Computed values

Formula	Case	Theory	Remark	in-plane IR intensity per cell (x + y) [km/mol]
Q³ α-cristobalite SiO2(101) surface (4.9 SiOH nm⁻²)	band of the O-H stretch of weakly hydrogen-bonded OH bonded to Si (2 modes per cell) at the reacting site before the step O-Ru(C5H5)* + HCOOH → O-Ru(O2CH)* + CpH (earlier: RuCp2 binds at O-H and loses Cp as CpH), 1.6 nm² cell	DFT (PBEsol)	not checked against measurements; rough, from few k-points	1100